Calculated properties

| formula | case | theory | remark | result |
|---|---|---|---|---|
| amorphous HfO2 with 6.7 OH per nm² | tetrakis(dimethylamido)hafnium adsorbed on a full inhibitor layer of isopropanol (bound by iPrOH + OH* → C3H7O* + H2O; 5.0 per nm²), less one molecule per cell,, 1.19 nm² cell, gas at 10 Pa | transition-state theory on optB88-vdW//r2SCAN+rVV10 | not checked against measurements; one patch of a glass that a learned potential made; with estimated vibrations | log10 of the equilibrium fractional coverage of the molecular (non-dissociated) precursor state at 250 °C, ignoring its reactions -7.0 |
| hydroxylated monoclinic ZrO2(-111), with 4.5 bridging OH per nm², carrying the product of O-H* + Ru(dmpd)2 → O-Ru(dmpd)* + Hdmpd | H2 adsorbed, 1.33 nm² cell, gas at 10 Pa | transition-state theory on rev-vdW-DF2//r2SCAN+rVV10 | not checked against measurements; includes a rearrangement of the surface; the precursor's own reaction is doubtful | log10 of the equilibrium fractional coverage of the molecular (non-dissociated) precursor state at 250 °C, ignoring its reactions -8.3 |
| bare Ru(0001) | tricarbonyl(trimethylenemethane)ruthenium adsorbed on a full inhibitor layer of CF3C2H4SH (bound by CF3C2H4SH → C3H4SF3* + ½ H2; 5.7 per nm²), 1.57 nm² cell, gas at 10 Pa | transition-state theory on rev-vdW-DF2//r2SCAN+rVV10 | not checked against measurements; with estimated vibrations | log10 of the equilibrium fractional coverage of the molecular (non-dissociated) precursor state at 250 °C, ignoring its reactions -12.3 |
| clean W(110) | HfI4 adsorbed on a full inhibitor layer of butanethiol (bound by BuSH → C4H9S* + ½ H2; 6.1 per nm²), lateral cell area 1.48 nm², under 10 Pa of gas | transition-state theory on optB88-vdW//r2SCAN+rVV10 | not checked against measurements; with estimated vibrations | log10 of the equilibrium fractional coverage of the molecular (non-dissociated) precursor state at 250 °C, ignoring its reactions -9.3 |
| a-SiO2 (4.1 OH/nm²) | (1-ethyl-1,4-cyclohexadiene)(ethylbenzene)ruthenium adsorbed on a full inhibitor layer of trimethoxy(propyl)silane (bound by Si(nPr)(OMe)3 + H* → SiC5H13O2* + CH4O; 2.8 per nm²), lateral cell area 1.45 nm², under 10 Pa of gas | transition-state theory on rev-vdW-DF2//r2SCAN+rVV10 | not checked against measurements; one patch of a glass that a learned potential made; the slab has a lower form; with estimated vibrations | log10 of the equilibrium fractional coverage of the molecular (non-dissociated) precursor state at 250 °C, ignoring its reactions -9.9 |
| clean TiN(100) surface | bis(ethylcyclopentadienyl)ruthenium adsorbed on a full inhibitor layer of methanesulfonic acid (bound by MeSO3H → CH3SO3* + ½ H2; 5.6 per nm²), less one molecule per cell,, lateral cell area 1.78 nm², under 10 Pa of gas | transition-state theory on r2SCAN+rVV10 | not checked against measurements; with estimated vibrations | log10 of the equilibrium fractional coverage of the molecular (non-dissociated) precursor state at 250 °C, ignoring its reactions -6.7 |
| amorphous Si3N4 with 4.3 NH2 and 4.3 NH per 100 Å² of surface | tetrakis(dimethylamido)hafnium adsorbed on a full inhibitor layer of benzoic acid (bound by PhCOOH + NH2* → C7H5O2* + NH3; 4.3 per nm²), lateral cell area 1.16 nm², under 10 Pa of gas | transition-state theory on HSE06-D3(BJ)//r2SCAN+rVV10 | not checked against measurements; one patch of a glass that a learned potential made; the slab has a lower form; with estimated vibrations | log10 of the equilibrium fractional coverage of the molecular (non-dissociated) precursor state at 250 °C, ignoring its reactions -8.4 |
| clean Cu(111) | bis(cyclopentadienyl)dimethylhafnium adsorbed on a full inhibitor layer of acetic acid (bound by AcOH → C2H3O2* + ½ H2; 6.7 per nm²), less one molecule per cell,, lateral cell area 1.48 nm², under 10 Pa of gas | transition-state theory on optB88-vdW//r2SCAN+rVV10 | not checked against measurements; with estimated vibrations | log10 of the equilibrium fractional coverage of the molecular (non-dissociated) precursor state at 250 °C, ignoring its reactions -7.6 |
| Cu2O(100) (5.6 bridging OH/nm², a model of copper's native oxide) after O-H* + MoOCl4 → O-MoOCl3* + HCl, with its product in place | H2 adsorbed, lateral cell area 1.43 nm², under 10 Pa of gas | transition-state theory on rev-vdW-DF2//r2SCAN+rVV10 | not checked against measurements; the precursor's own reaction is doubtful | log10 of the equilibrium fractional coverage of the molecular (non-dissociated) precursor state at 250 °C, ignoring its reactions -7.1 |
| rutile SnO2(110) with 4.7 nm⁻² terminal OH and 4.7 nm⁻² bridging OH | MoCl5 adsorbed, lateral cell area 1.29 nm², under 10 Pa of gas | transition-state theory on r2SCAN+rVV10 | not checked against measurements; includes a surface proton's move; sensitive to the slab's thickness | log10 of the equilibrium fractional coverage of the molecular (non-dissociated) precursor state at 250 °C, ignoring its reactions 0.0 |
| clean TiC(100) surface | tricarbonyl(trimethylenemethane)ruthenium adsorbed on a full inhibitor layer of butanethiol (bound by BuSH → C4H9S* + H*; 2.5 per nm²), lateral cell area 1.21 nm², under 10 Pa of gas | transition-state theory on r2SCAN+rVV10 | not checked against measurements; with estimated vibrations | log10 of the equilibrium fractional coverage of the molecular (non-dissociated) precursor state at 250 °C, ignoring its reactions -8.4 |
| disordered RuO2 layer on Ru(0001), with 3.8 OH per nm² (a model of ruthenium's native oxide) | bis(ethylcyclopentadienyl)ruthenium adsorbed on a full inhibitor layer of butanethiol (bound by BuSH + OH* → C4H9S* + H2O; 3.8 per nm²), less one molecule per cell,, lateral cell area 1.57 nm², under 10 Pa of gas | transition-state theory on rev-vdW-DF2//r2SCAN+rVV10 | not checked against measurements; its electronic state is in doubt; one patch of a glass that a learned potential made; the reference layer relaxed to a lower form; with estimated vibrations | log10 of the equilibrium fractional coverage of the molecular (non-dissociated) precursor state at 250 °C, ignoring its reactions -7.3 |
| amorphous Al2O3 with 7.2 OH per nm², carrying the product of O-H* + RuCpEt(CO)2 → O-RuEt(CO)2* + CpH | H2 adsorbed, lateral cell area 1.11 nm², under 10 Pa of gas | transition-state theory on r2SCAN+rVV10 | not checked against measurements; one patch of a glass that a learned potential made; the precursor's own reaction is doubtful; the slab has a lower form | log10 of the equilibrium fractional coverage of the molecular (non-dissociated) precursor state at 250 °C, ignoring its reactions -7.6 |
| a-MoO3 surface (4.1 OH nm⁻²) representing the native oxide of molybdenum | HfCl4 adsorbed on a full inhibitor layer of ethanol (bound by EtOH + OH* → C2H5O* + H2O; 3.4 per nm²), less one molecule per cell,, lateral cell area 1.46 nm², under 10 Pa of gas | transition-state theory on optB88-vdW//r2SCAN+rVV10 | not checked against measurements; one patch of a glass that a learned potential made; with estimated vibrations | log10 of the equilibrium fractional coverage of the molecular (non-dissociated) precursor state at 250 °C, ignoring its reactions 0.0 |
| clean Ir(111) | tricarbonyl(trimethylenemethane)ruthenium adsorbed on a full inhibitor layer of (dimethylamino)trimethylsilane (bound by SiMe3(NMe2) → SiC5H14N* + ½ H2; 1.9 per nm²), lateral cell area 1.59 nm², under 10 Pa of gas | transition-state theory on r2SCAN+rVV10 | not checked against measurements; it binds more strongly between the inhibitors; rates may be too high at low temperature; with estimated vibrations | log10 of the equilibrium fractional coverage of the molecular (non-dissociated) precursor state at 250 °C, ignoring its reactions -7.9 |
| amorphous WO3 with 4.1 OH per nm² (a model of tungsten's native oxide), carrying the product of Mo(C6H6)2 → Mo(C6H6)* + C6H6 | H2 adsorbed, 1.46 nm² cell, gas at 10 Pa | transition-state theory on optB88-vdW//r2SCAN+rVV10 | not checked against measurements; one patch of a glass that a learned potential made; the precursor's own reaction is doubtful | log10 of the equilibrium fractional coverage of the molecular (non-dissociated) precursor state at 250 °C, ignoring its reactions -7.6 |
| clean Pt(111) | MoCl5 adsorbed on a full inhibitor layer of butylphosphonic acid (bound by BuPO3H2 → PC4H10O3* + ½ H2; 4.8 per nm²), less one molecule per cell,, lateral cell area 1.67 nm², under 10 Pa of gas | transition-state theory on rev-vdW-DF2//r2SCAN+rVV10 | not checked against measurements; the reference layer relaxed to a lower form; with estimated vibrations | log10 of the equilibrium fractional coverage of the molecular (non-dissociated) precursor state at 400 °C, ignoring its reactions -4.5 |
| (0001) facet of hexagonal La2O3 bearing 10.0 hydroxyl (OH) groups per square nanometer | MoCl5 adsorbed on a full inhibitor layer of aniline (bound by aniline + OH* → C6H6N* + H2O; 3.3 per nm²), less one molecule per cell,, lateral cell area 1.20 nm², under 10 Pa of gas | transition-state theory on HSE06-D3(BJ)//r2SCAN+rVV10 | not checked against measurements; the adsorbed precursor is ionized, so this holds only at about one per cell; the slab has a lower form; the surface has many forms, and lower ones may exist; with estimated vibrations | log10 of the equilibrium fractional coverage of the molecular (non-dissociated) precursor state at 400 °C, ignoring its reactions -0.2 |
| Mo(110), with half a layer of O in threefold hollows (2×1) | bis(ethylcyclopentadienyl)ruthenium adsorbed on a full inhibitor layer of butanethiol (bound by BuSH → C4H9S* + ½ H2; 5.0 per nm²), less one molecule per cell,, 1.82 nm² cell, gas at 10 Pa | transition-state theory on optB88-vdW//r2SCAN+rVV10 | not checked against measurements; a better pose may have been missed; the reference layer relaxed to a lower form; with estimated vibrations | log10 of the equilibrium fractional coverage of the molecular (non-dissociated) precursor state at 250 °C, ignoring its reactions -7.0 |